Relaxed structures from a DFT study of randomly placed Ar atoms on Ir sites in Ir (Fm-3m); 2.9 per 100 lattice sites

They can include metastable forms, forms that only their symmetry keeps from distorting, and reference structures, such as a clean host or a free molecule. Many lattices were held, and may come from another functional. Learned potentials proposed many of the starting structures, and made any amorphous part.

A periodic cell (6 Ar and 202 Ir atoms), relaxed in PBEsol with the lattice free:
208
Lattice="3.8573 -9.621 9.6205 3.8483 -7.6974 -11.5413 13.4723 5.7667 0.0053" pbc="T T T"
Ir 5.66 -7.619 -9.554
Ir 11.606 -5.76 -9.642
Ir 9.624 -3.838 -9.6
Ir 13.438 -3.803 -9.603
Ir 17.372 -3.788 -9.573
Ir 15.391 -1.94 -9.61
Ir 7.685 -5.732 -9.548
Ir 3.827 -7.673 -7.656
Ir 11.573 -7.703 -7.655
Ir 7.711 -7.645 -7.657
Ir 5.791 -5.751 -7.69
Ir 9.635 -5.76 -7.677
Ir 7.709 -3.827 -7.68
Ir 11.551 -3.846 -7.685
Ir 13.471 -1.92 -7.689
Ir 15.385 0.009 -7.66
Ir 5.745 -9.619 -7.639
Ir 9.654 -9.63 -7.649
Ir 13.429 -5.776 -7.634
Ir 17.38 -5.791 -7.612
Ir 15.39 -3.8 -7.633
Ir 5.785 -11.55 -5.755
Ir 9.619 -11.546 -5.768
Ir 7.709 -9.62 -5.796
Ir 11.558 -9.623 -5.753
Ir 5.784 -7.701 -5.764
Ir 9.619 -7.7 -5.755
Ir 13.473 -7.703 -5.754
Ir 17.327 -7.709 -5.752
Ir 3.905 -5.766 -5.813
Ir 7.701 -5.768 -5.751
Ir 11.543 -5.781 -5.754
Ir 15.393 -5.787 -5.78
Ir 9.634 -3.853 -5.766
Ir 13.466 -3.86 -5.756
Ir 5.778 -3.841 -5.774
Ir 15.389 -1.968 -5.795
Ir 7.714 -1.941 -5.801
Ir 11.548 -1.931 -5.773
Ir 13.412 0.005 -5.821
Ir 17.318 -3.859 -5.742
Ir 7.689 -11.537 -3.853
Ir 5.752 -5.776 -3.857
Ir 7.707 -3.872 -3.855
Ir 3.882 -3.829 -3.864
Ir 5.811 -1.934 -3.887
Ir 9.625 -1.941 -3.853
Ir 7.717 -0.061 -3.91
Ir 11.572 -0.019 -3.856
Ar 15.382 0.005 -3.866
Ir 13.397 1.969 -3.862
Ir 9.633 -13.463 -3.841
Ir 15.403 -11.564 -3.844
Ir 11.538 -11.533 -3.839
Ir 5.788 -9.636 -3.838
Ir 9.63 -9.632 -3.841
Ir 13.469 -9.626 -3.841
Ir 17.324 -9.623 -3.833
Ir 3.904 -7.74 -3.826
Ir 7.703 -7.707 -3.846
Ir 11.549 -7.706 -3.833
Ir 15.404 -7.701 -3.832
Ir 19.248 -7.706 -3.833
Ir 9.646 -5.778 -3.849
Ir 13.479 -5.785 -3.836
Ir 17.317 -5.779 -3.833
Ir 11.536 -3.862 -3.835
Ir 15.404 -3.832 -3.843
Ir 13.424 -1.987 -3.839
Ir 5.898 0.064 -2.023
Ir 7.716 -17.282 -1.913
Ir 9.59 -15.343 -1.922
Ir 11.554 -13.501 -1.914
Ir 7.701 -13.445 -1.923
Ir 15.406 -13.407 -1.852
Ir 5.786 -11.557 -1.916
Ir 9.63 -11.544 -1.916
Ir 13.474 -11.54 -1.915
Ir 17.323 -11.543 -1.911
Ir 7.708 -9.627 -1.921
Ir 11.55 -9.625 -1.914
Ir 15.402 -9.617 -1.922
Ir 19.243 -9.613 -1.91
Ir 5.79 -7.713 -1.923
Ir 9.62 -7.702 -1.922
Ir 13.474 -7.703 -1.917
Ir 17.324 -7.699 -1.913
Ir 3.915 -5.769 -1.884
Ir 7.717 -5.805 -1.924
Ir 11.549 -5.792 -1.917
Ir 15.401 -5.783 -1.919
Ir 1.88 -3.871 -1.914
Ir 5.837 -3.91 -1.924
Ir 9.623 -3.871 -1.927
Ir 13.466 -3.865 -1.917
Ir 17.327 -3.862 -1.915
Ir 11.548 -1.956 -1.925
Ir 15.393 -1.994 -1.876
Ir 7.698 -1.896 -1.948
Ir 9.667 -0.062 -1.933
Ir 13.41 -0.038 -1.882
Ir 11.492 1.919 -1.898
Ir 13.47 3.837 -1.945
Ar 3.831 -1.874 -1.782
Ir 7.682 -15.359 0.007
Ir 9.63 -13.456 0.007
Ir 7.708 -11.539 0.003
Ir 11.555 -11.544 0.001
Ir 15.396 -11.523 0.017
Ir 5.777 -9.63 0.005
Ir 9.635 -9.626 0.002
Ir 13.489 -9.629 0.011
Ir 17.337 -9.616 0.006
Ir 3.855 -7.713 -0.001
Ir 7.712 -7.72 0.001
Ir 11.558 -7.712 0
Ir 15.398 -7.695 -0.001
Ir 19.251 -7.701 0.009
Ir 5.796 -5.802 0.014
Ir 9.638 -5.787 0.004
Ir 13.47 -5.783 0.001
Ir 17.325 -5.776 0.001
Ir 3.861 -3.988 0.015
Ir 7.747 -3.905 0
Ir 11.54 -3.867 0.005
Ir 15.397 -3.873 0.011
Ir 1.705 -1.992 -0.006
Ir 5.982 -2.036 0.004
Ir 13.463 -1.962 0.006
Ir 9.621 -1.949 0.003
Ar 3.918 -0.064 -0.003
Ir 11.526 -0.057 -0.029
Ir 7.676 -0.03 0.038
Ir 15.384 -0.035 -0.027
Ir 9.656 1.925 0.038
Ir 13.452 1.869 -0.048
Ir 5.797 1.972 0.032
Ir 11.55 3.899 -0.038
Ar 3.824 -1.87 1.787
Ir 7.702 -13.458 1.926
Ir 5.78 -11.532 1.908
Ir 9.625 -11.541 1.929
Ir 13.475 -11.543 1.936
Ir 7.703 -9.627 1.921
Ir 11.555 -9.619 1.921
Ir 15.397 -9.627 1.904
Ir 5.784 -7.707 1.933
Ir 9.628 -7.697 1.923
Ir 13.474 -7.697 1.919
Ir 17.313 -7.694 1.924
Ir 3.845 -5.765 1.937
Ir 7.71 -5.806 1.924
Ir 11.555 -5.783 1.918
Ir 15.404 -5.769 1.92
Ir 1.83 -3.914 1.926
Ir 5.831 -3.9 1.936
Ir 9.632 -3.863 1.931
Ir 13.468 -3.86 1.923
Ir 17.32 -3.844 1.922
Ir 15.406 -1.954 1.929
Ir 11.548 -1.914 1.94
Ir 9.594 -0.055 1.924
Ir 13.511 -0.093 1.928
Ir 7.691 -1.954 1.963
Ir 5.913 0.058 2.009
Ar 11.614 1.927 2.006
Ir 5.776 -13.406 3.789
Ir 5.773 -9.62 3.842
Ir 9.631 -9.618 3.835
Ir 13.481 -9.625 3.843
Ir 3.85 -7.692 3.842
Ir 7.696 -7.692 3.829
Ir 15.397 -7.701 3.829
Ir 5.767 -5.775 3.849
Ir 9.635 -5.768 3.838
Ir 13.474 -5.773 3.833
Ir 17.314 -5.769 3.828
Ir 11.553 -3.841 3.84
Ir 7.711 -11.538 3.878
Ir 11.562 -7.701 3.868
Ir 3.848 -3.891 3.886
Ir 7.706 -3.862 3.863
Ir 15.4 -3.85 3.85
Ir 9.623 -1.94 3.856
Ir 13.473 -1.94 3.858
Ir 11.543 -0.075 3.92
Ir 15.4 -0.022 3.862
Ir 5.737 -11.575 5.719
Ir 7.694 -9.573 5.738
Ir 9.579 -7.676 5.706
Ir 13.542 -7.702 5.708
Ir 11.554 -5.708 5.703
Ir 17.31 -3.848 5.75
Ir 5.774 -7.687 5.765
Ir 3.853 -5.781 5.784
Ir 7.695 -5.755 5.756
Ir 15.393 -5.757 5.772
Ir 9.63 -3.848 5.778
Ir 13.486 -3.85 5.768
Ir 11.553 -1.939 5.799
Ir 15.396 -1.928 5.778
Ir 5.656 -9.553 7.637
Ir 7.735 -7.656 7.632
Ar 11.613 -7.606 7.642
Ir 3.831 -7.669 7.686
Ir 9.568 -5.711 7.698
Ir 13.53 -5.709 7.698
Ir 15.404 -3.827 7.694

A periodic cell (6 Ar and 202 Ir atoms), relaxed in PBEsol with the lattice free:
208
Lattice="3.8454 -7.7043 -11.5507 -11.5526 3.8439 -7.7007 7.695 11.5381 -3.8367" pbc="T T T"
Ir -1.956 3.855 -21.161
Ir -0.016 5.762 -21.156
Ir -7.707 -3.858 -19.245
Ir -5.795 -1.925 -19.24
Ir -3.862 -0.011 -19.241
Ir -1.967 1.916 -19.221
Ir -3.87 3.835 -19.243
Ir -0.028 3.844 -19.222
Ir -1.951 5.76 -19.246
Ir 1.896 5.771 -19.223
Ir -0.02 7.683 -19.239
Ir -5.795 -3.856 -17.325
Ir -7.717 -1.939 -17.329
Ir -3.868 -1.932 -17.312
Ir -5.789 -0.01 -17.324
Ir -1.942 -0.018 -17.303
Ir -3.867 1.906 -17.326
Ir -0.018 1.91 -17.317
Ir 3.854 1.912 -17.307
Ir -1.947 3.84 -17.314
Ir 1.916 3.834 -17.312
Ir 5.775 3.84 -17.301
Ir -3.874 5.745 -17.324
Ir -0.02 5.755 -17.332
Ir 3.853 5.761 -17.314
Ir -1.962 7.68 -17.34
Ir 1.905 7.678 -17.293
Ir -0.043 9.598 -17.335
Ir 1.918 5.692 -15.456
Ir -0.082 7.667 -15.459
Ir 3.909 7.708 -15.459
Ir 1.861 9.626 -15.463
Ir -3.859 -3.864 -15.402
Ir -0.009 -3.848 -15.373
Ir -5.791 -1.935 -15.408
Ir -1.932 -1.918 -15.389
Ir 1.928 -1.917 -15.385
Ir -7.726 -0.012 -15.425
Ir -3.857 -0.007 -15.376
Ir 0.011 0.002 -15.4
Ir 3.848 -0.007 -15.389
Ir -5.795 1.899 -15.401
Ir -1.939 1.919 -15.398
Ir 1.926 1.913 -15.393
Ir 5.772 1.914 -15.383
Ir -3.882 3.832 -15.422
Ir -0.008 3.82 -15.403
Ir 3.85 3.833 -15.392
Ir 7.704 3.825 -15.38
Ir -1.94 5.745 -15.421
Ir 5.783 5.754 -15.399
Ir -3.871 7.677 -15.406
Ir -1.952 9.607 -15.368
Ar 1.994 7.706 -13.554
Ir -0.003 -5.78 -13.462
Ir -1.915 -3.857 -13.486
Ir 1.931 -3.847 -13.458
Ir -3.864 -1.984 -13.531
Ir 0.011 -1.927 -13.474
Ir 3.847 -1.917 -13.456
Ir 7.69 -1.932 -13.464
Ir -5.86 0.002 -13.536
Ir -1.867 -0.012 -13.533
Ir 1.92 0.002 -13.465
Ir 5.771 -0.005 -13.465
Ir -7.715 1.907 -13.484
Ir -0.002 1.92 -13.465
Ir 3.845 1.912 -13.47
Ir 7.686 1.916 -13.463
Ir -3.867 1.969 -13.534
Ir -5.801 3.834 -13.486
Ir -1.945 3.819 -13.498
Ir 5.777 3.826 -13.471
Ir 9.617 3.838 -13.464
Ir 1.93 3.861 -13.477
Ir -3.88 5.74 -13.498
Ir -0.042 5.707 -13.503
Ir 3.904 5.704 -13.465
Ir 7.696 5.756 -13.466
Ir -1.913 7.608 -13.528
Ir -5.811 7.67 -13.491
Ir 5.743 7.67 -13.464
Ir -3.912 9.605 -13.522
Ir -0.052 9.622 -13.496
Ir -1.951 11.556 -13.492
Ir -1.862 -1.987 -11.554
Ir -7.698 -0.005 -11.561
Ar -3.818 -0.007 -11.587
Ir -0.026 0.004 -11.553
Ir 3.848 -0.017 -11.555
Ir -9.647 1.916 -11.562
Ir -3.864 3.809 -11.563
Ir 0.014 3.846 -11.55
Ir 3.85 3.833 -11.551
Ir -7.719 3.854 -11.556
Ir -1.945 5.728 -11.618
Ir -5.813 5.759 -11.572
Ir -3.983 7.61 -11.624
Ir 0.102 7.585 -11.6
Ir 1.915 -5.773 -11.549
Ir 0.012 -3.86 -11.54
Ir 3.853 -3.863 -11.545
Ir 1.919 -1.927 -11.55
Ir 5.77 -1.932 -11.542
Ir 1.925 1.914 -11.547
Ir 5.766 1.912 -11.541
Ir -5.834 1.956 -11.516
Ir -1.873 1.98 -11.547
Ir 7.692 3.838 -11.538
Ir 1.939 5.713 -11.505
Ir 5.779 5.749 -11.544
Ir 9.607 5.757 -11.548
Ir 3.908 7.673 -11.483
Ir 7.686 7.684 -11.54
Ir -5.753 9.615 -11.535
Ir 1.876 9.699 -11.483
Ir -0.05 11.501 -11.525
Ir -3.899 11.587 -11.544
Ir -1.907 13.422 -11.525
Ar -1.978 9.451 -11.439
Ir -7.762 1.932 -9.669
Ir -5.802 3.888 -9.681
Ir 1.931 -3.863 -9.623
Ir -3.796 -1.92 -9.585
Ir 0.01 -1.949 -9.634
Ir 3.839 -1.927 -9.63
Ir -5.832 -0.086 -9.645
Ir -1.871 -0.009 -9.573
Ir 1.924 -0.011 -9.633
Ir 5.76 -0.007 -9.629
Ir -0.007 1.913 -9.587
Ir 3.848 1.919 -9.638
Ir -3.813 1.973 -9.639
Ir -9.639 3.848 -9.613
Ir 1.94 3.828 -9.619
Ir 5.768 3.832 -9.625
Ir -1.921 3.897 -9.624
Ir -3.906 5.723 -9.633
Ir 0.048 5.738 -9.618
Ir -7.709 5.772 -9.604
Ir 3.864 5.765 -9.612
Ir 7.689 5.757 -9.62
Ir -5.759 7.687 -9.613
Ar -1.956 7.727 -9.6
Ir 1.909 7.692 -9.65
Ir 5.785 7.686 -9.604
Ir 9.607 7.677 -9.618
Ir 3.844 9.598 -9.603
Ir -1.933 11.573 -9.557
Ir -0.056 13.481 -9.554
Ir -3.985 9.683 -9.535
Ir 0.105 9.677 -9.52
Ir 1.952 11.522 -9.537
Ir 1.978 1.92 -7.754
Ir -1.901 -1.945 -7.689
Ir 1.922 -1.942 -7.709
Ir -3.79 -0.064 -7.723
Ir 0.021 -0.061 -7.739
Ir 3.845 -0.013 -7.705
Ar -5.743 1.923 -7.71
Ir -2 1.936 -7.739
Ir 5.756 1.908 -7.706
Ir 3.854 3.836 -7.69
Ir -7.764 3.886 -7.687
Ir -3.797 3.911 -7.673
Ir 0.011 3.889 -7.743
Ir -5.799 5.738 -7.699
Ir 1.932 5.768 -7.694
Ir 5.762 5.764 -7.708
Ir 3.854 7.686 -7.685
Ir 7.678 7.684 -7.7
Ir 1.951 9.608 -7.651
Ir 5.774 9.61 -7.675
Ir 3.864 11.541 -7.663
Ir 0.007 11.558 -7.665
Ir -1.908 5.746 -7.634
Ir -3.925 7.692 -7.634
Ir 0.054 7.686 -7.63
Ir -1.927 9.687 -7.635
Ir 0.01 -1.903 -5.763
Ir -1.967 -0.061 -5.765
Ir 1.959 -0.063 -5.78
Ar -0.002 1.924 -5.778
Ir 3.796 1.914 -5.781
Ir 1.974 3.901 -5.763
Ir 0.018 5.748 -5.755
Ir -3.853 5.78 -5.766
Ir 3.858 5.778 -5.765
Ir -1.928 7.706 -5.781
Ir 1.939 7.7 -5.751
Ir 5.764 7.679 -5.754
Ir 3.855 9.616 -5.756
Ir -3.762 1.919 -5.703
Ir -5.776 3.901 -5.718
Ir -1.96 3.907 -5.745
Ir 7.699 9.603 -5.749
Ir 5.772 11.534 -5.747
Ir -5.76 1.926 -3.879
Ir -0.007 -0.046 -3.791
Ir -1.953 1.94 -3.787
Ir 1.975 1.924 -3.791
Ir 0.007 3.905 -3.779
Ir 3.847 3.857 -3.839
Ir 1.933 5.773 -3.831
Ir 3.843 7.695 -3.84
Ir 5.766 9.625 -3.828
Ir -0.006 1.925 -1.952
Ir 1.925 3.852 -1.91

A periodic cell (6 Ar and 202 Ir atoms), relaxed in PBEsol with the lattice free:
208
Lattice="0.0023 11.5436 -7.7009 0.0007 -7.6931 -11.5471 -15.3931 -0.0016 0.0019" pbc="T T T"
Ir -15.362 1.893 -17.317
Ir -11.56 1.888 -17.316
Ir -3.877 1.863 -17.324
Ir -7.675 1.974 -17.326
Ir -13.5 3.845 -17.324
Ir -9.687 3.787 -17.328
Ir -5.676 3.788 -17.325
Ar -1.95 3.887 -17.32
Ir -13.512 -1.927 -15.359
Ir -9.574 -1.917 -15.351
Ir -11.548 0.036 -15.351
Ir -7.687 -0.005 -15.394
Ir -3.841 -0.01 -15.398
Ir -0.005 -0.006 -15.401
Ir -13.472 1.924 -15.393
Ir -9.618 1.918 -15.407
Ir -5.767 1.92 -15.398
Ir -15.35 3.861 -15.35
Ir -11.545 3.86 -15.399
Ir -13.48 5.769 -15.403
Ir -1.919 1.871 -15.349
Ir -7.692 3.795 -15.345
Ir -3.893 3.853 -15.335
Ir -9.678 5.805 -15.298
Ir -5.709 5.812 -15.344
Ir -1.902 5.821 -15.332
Ir -13.482 -3.846 -13.476
Ir -9.624 -3.848 -13.487
Ir -5.762 -3.843 -13.492
Ir -1.918 -3.831 -13.495
Ir -11.539 -1.92 -13.502
Ir -7.684 -1.901 -13.479
Ir -3.853 -1.916 -13.471
Ir -0.004 -1.923 -13.454
Ir -13.477 -0.002 -13.478
Ir -9.626 0.003 -13.475
Ir -5.752 0.003 -13.483
Ir -1.92 -0.01 -13.467
Ir -11.552 1.927 -13.471
Ir -7.694 1.913 -13.475
Ir -3.836 1.919 -13.477
Ir 0 1.921 -13.475
Ir -13.478 3.84 -13.458
Ir -9.625 3.787 -13.513
Ir -5.758 3.833 -13.45
Ir -1.914 3.843 -13.496
Ir -15.385 5.772 -13.457
Ir -11.606 5.772 -13.492
Ir -7.648 5.754 -13.536
Ir -3.82 5.766 -13.45
Ir -1.908 7.707 -13.456
Ir -5.756 7.628 -13.392
Ir -9.626 7.694 -13.448
Ir -9.682 -5.77 -11.601
Ir -5.71 -5.765 -11.62
Ir -1.916 -5.708 -11.614
Ir -11.562 -3.84 -11.567
Ir -7.701 -3.797 -11.618
Ir -3.831 -3.84 -11.563
Ir -13.481 -1.922 -11.567
Ir -5.758 -1.911 -11.552
Ir -1.903 -1.916 -11.571
Ir -11.557 0.01 -11.555
Ir -7.69 0.029 -11.569
Ir -3.838 0.013 -11.553
Ir -5.745 1.919 -11.555
Ir -9.617 1.965 -11.556
Ir -11.621 3.784 -11.559
Ir -7.63 3.792 -11.556
Ir -13.467 -5.768 -11.545
Ir -15.388 -3.851 -11.546
Ir -9.642 -1.914 -11.537
Ir 0.002 0.013 -11.548
Ir -13.492 1.906 -11.544
Ir -1.922 1.926 -11.544
Ir -3.827 3.847 -11.544
Ir -0.008 3.845 -11.545
Ar -9.628 5.724 -11.48
Ir -13.434 5.774 -11.544
Ir -5.804 5.757 -11.52
Ir -1.918 5.776 -11.535
Ir -15.386 7.691 -11.541
Ir -11.604 7.743 -11.535
Ir -7.64 7.737 -11.516
Ir -3.832 7.69 -11.536
Ir -7.687 -1.945 -9.777
Ir -9.662 -3.852 -9.68
Ir -5.746 -3.835 -9.697
Ir -11.603 -1.919 -9.673
Ir -3.795 -1.913 -9.666
Ir -5.765 0.044 -9.668
Ir -9.614 0.062 -9.693
Ir -11.525 -5.778 -9.624
Ar -7.694 -5.823 -9.64
Ir -15.335 -5.719 -9.618
Ir -3.923 -5.713 -9.628
Ir -1.916 -3.878 -9.626
Ir -13.464 -3.833 -9.626
Ir -0.007 -1.925 -9.624
Ir -13.477 -0.015 -9.625
Ir -1.925 -0.013 -9.626
Ir -11.558 1.91 -9.638
Ir -7.682 1.934 -9.63
Ir -3.835 1.928 -9.622
Ir -0.007 1.921 -9.627
Ir -13.484 3.85 -9.62
Ir -9.621 3.778 -9.558
Ir -5.75 3.847 -9.621
Ir -1.923 3.85 -9.623
Ir -7.627 5.762 -9.573
Ir -3.84 5.762 -9.614
Ir -0.013 5.767 -9.632
Ir -13.482 7.696 -9.618
Ir -5.749 7.695 -9.618
Ir -1.922 7.682 -9.63
Ir -9.621 7.754 -9.569
Ir -11.541 9.634 -9.636
Ir -7.692 9.619 -9.629
Ir -3.848 9.619 -9.636
Ir -0.003 9.621 -9.638
Ir -11.608 5.766 -9.518
Ir -9.555 5.767 -7.788
Ir -1.922 9.57 -7.752
Ir -7.687 11.499 -7.76
Ir -11.589 -3.875 -7.695
Ir -7.714 -3.936 -7.693
Ir -3.792 -3.872 -7.689
Ir -15.388 -3.835 -7.698
Ar -5.875 -1.957 -7.668
Ir -13.446 -1.916 -7.694
Ar -9.511 -1.887 -7.734
Ir -1.944 -1.919 -7.691
Ir -11.596 0.033 -7.693
Ir -3.806 0.029 -7.696
Ir -0.005 -0.004 -7.703
Ir -7.679 0.129 -7.695
Ir -13.49 1.921 -7.702
Ir -9.633 1.886 -7.685
Ir -5.751 1.901 -7.696
Ir -1.918 1.929 -7.707
Ir -11.552 3.77 -7.743
Ir -7.68 3.839 -7.687
Ir -3.848 3.836 -7.693
Ir -0.013 3.826 -7.697
Ir -13.535 5.766 -7.725
Ir -5.756 5.768 -7.684
Ir -1.922 5.773 -7.693
Ir -7.688 7.696 -7.699
Ir -3.842 7.688 -7.703
Ir -0.007 7.697 -7.698
Ir -11.547 7.756 -7.747
Ir -13.475 9.618 -7.694
Ir -9.618 9.63 -7.693
Ir -5.766 9.61 -7.704
Ir -13.482 -3.84 -5.767
Ir 0.001 -1.917 -5.777
Ir -13.477 0.006 -5.774
Ir -1.913 0.016 -5.775
Ir -7.681 1.933 -5.75
Ir -3.834 1.935 -5.767
Ir -0.017 1.916 -5.771
Ir -11.559 1.955 -5.766
Ir -13.524 3.798 -5.771
Ir -9.571 3.796 -5.769
Ir -5.762 3.853 -5.769
Ir -1.925 3.854 -5.774
Ir -15.366 5.766 -5.784
Ar -11.498 5.766 -5.812
Ir -7.72 5.779 -5.779
Ir -3.849 5.771 -5.786
Ir -13.502 7.734 -5.767
Ir -5.781 7.686 -5.775
Ir -1.929 7.727 -5.776
Ir -9.554 7.761 -5.767
Ir -11.588 -1.914 -5.735
Ir -3.793 -1.921 -5.73
Ir -9.631 0.059 -5.721
Ir -5.766 0.066 -5.718
Ir -7.711 -1.904 -5.634
Ir -9.639 -1.96 -3.867
Ir -5.745 -1.914 -3.87
Ir -3.842 3.866 -3.858
Ir -0.004 3.851 -3.855
Ir -5.769 5.775 -3.857
Ir -1.919 5.766 -3.857
Ir -13.496 -1.912 -3.843
Ir -1.91 -1.926 -3.847
Ir -11.559 -0.007 -3.834
Ir -7.69 0.005 -3.828
Ir -3.836 -0.004 -3.847
Ir -0.001 -0.002 -3.848
Ir -13.466 1.921 -3.846
Ir -9.621 1.933 -3.835
Ir -5.77 1.942 -3.837
Ir -1.929 1.924 -3.847
Ir -11.557 3.806 -3.802
Ir -7.692 3.858 -3.844
Ir -3.828 1.935 -1.952
Ir -13.475 0.002 -1.928
Ir -9.624 0.009 -1.916
Ir -5.77 0.012 -1.929
Ir -1.917 0.006 -1.894
Ir -15.39 1.925 -1.932
Ir -11.566 1.914 -1.927
Ir -7.702 1.926 -1.901
Ir -3.884 -0.009 -0.065
Ir -15.355 0.001 -0.044
Ir -11.562 0.002 -0.004
